GeSb6S10 [#166], at 1 GPa by rev-vdW-DF2 -> V/N 23.2 Å3/atom
RbHgTlCl6 [P312] by BLYP -> C33 11.91 GPa, C44 4.59 GPa, Poisson's ratio (Voigt–Reuss–Hill average) 0.353, polycrystalline P-wave velocity 2.259 km s⁻¹, transverse elastic wave velocity in the polycrystal 1.077 km s⁻¹, θD^el 108.6 K
C10F4N4S4 [#14] by PET-MAD-S 1.6+D3(BJ) (machine-learned potential) -> formation enthalpy -0.23 eV per atom
strontium nitride chloride [#166], on the lattice of Ca2NCl by HSE06@PBE -> theoretical smallest valence-to-conduction band gap at the same k-point 2.578 eV
Ca2TiSnO6 [#225] by r2SCAN (remark: doubtful) -> conduction-band effective mass 2.29 m_0
V7Mo2 [#12], at 6 GPa by PBEsol -> electronic DOS in a window of about ±0.2 eV centered on the Fermi energy 1.287 states/eV per atom
2H-CuAlO2 [P63/mmc] by r2SCAN -> theoretical VBM–CBM gap 2.26 eV
Y4AuZn [#123] by AM05 (remark: doubtful: it includes the strain energy of another functional's geometry) -> formation enthalpy -0.35 eV per atom
Li2CaMgCl6 [R3] by r2SCAN -> C33 58.75 GPa, C44 18.66 GPa, Poisson's ratio (Voigt–Reuss–Hill average) 0.287, polycrystalline P-wave velocity 5.061 km s⁻¹, transverse elastic wave velocity in the polycrystal 2.767 km s⁻¹, θD^el 329.6 K
CoNiV4Se8 [#2], at 5 GPa by optB88-vdW -> electronic DOS in a window of about ±0.4 eV centered on the Fermi energy 0.742 states/eV per atom
Zn5CdSiO8 [#71] by r2SCAN -> median optical transition energy 9.107 eV
Y3Pd3Zn2Cd [Amm2] by r2SCAN -> V/N 20.2 Å3/atom
CsLuCl2Br2 [#160] by r2SCAN -> directionally averaged hole effective mass (harmonic mean) 1.907 m_0
monteponite (cadmium oxide), +0.75% uniaxial strain along [001] by LDA -> strain energy 0.324 meV per atom, σ (uniaxial, tension positive) 1.075 GPa
ordered Cu2Cd0.5Hg0.5Br4 [#38] by LDA -> V/N 24.7 Å3/atom
K2BrI [P4/mmm] by PET-OMat-S (machine-learned potential) -> formation enthalpy -1.72 eV per atom
LaZn2GaAl [#44], at 8 GPa by PBEsol -> V/N 17.6 Å3/atom
C7H3F2As [#11] by r2SCAN+D3(BJ) (remark: doubtful) -> directionally averaged hole effective mass (harmonic mean) 2.817 m_0
Ta4Nb2C3 [P3m1] by PET-OMat-S (machine-learned potential) -> formation enthalpy -0.59 eV per atom
Cs3Cu2Cl3IBr [I-4m2] by PBEsol -> formation enthalpy -1.30 eV per atom
La6P3As2Bi [#12] by r2SCAN -> cell parameter a 19.14 angstrom, unit-cell parameter b 4.378 angstrom, c-axis length 8.802 angstrom, ρ_calc 5.949 g/cm³, average nearest-neighbour interatomic distance 3.039 angstrom, angle between the a and c axes of the conventional cell 103.4 degrees
CdMoN2 [P63mc] by HSE06 -> electronic DOS in a window of about ±0.2 eV centered on the Fermi energy 0.093 states/eV per atom
MnTe [F-43m], +1.5% biaxial strain in the (111) plane by PBEsol -> electronic DOS in a window of about ±0.2 eV centered on the Fermi energy 0.593 states/eV per atom, mean magnitude of the group velocity on the Fermi surface 1.822 10⁵ m/s, spin polarization P close to the Fermi level -60.99 %, largest local spin magnetic moment μ_spin 4.281 Bohr magnetons, spin-orbit-induced magnetic anisotropy energy (positive for an easy axis) -0.039 meV per atom, K_MCA (> 0 for an easy axis) -0.201 MJ/m³ [measured: unstrained MnTe (NiAs type, P63/mmc): ordered moment = 5 μB (for Mn)]
CrCo2CuN [P4/mmm] by PBEsol -> electronic DOS in a window of about ±0.2 eV centered on the Fermi energy 0.957 states/eV per atom, spin polarization P close to the Fermi level -8.58 %, largest local spin magnetic moment μ_spin 1.687 Bohr magnetons, spin-orbit-induced magnetic anisotropy energy (positive for an easy axis) 0.007 meV per atom, K_MCA (> 0 for an easy axis) 0.113 MJ/m³, orbital contribution to the magnetic moment of the most magnetic element -0.012 Bohr magnetons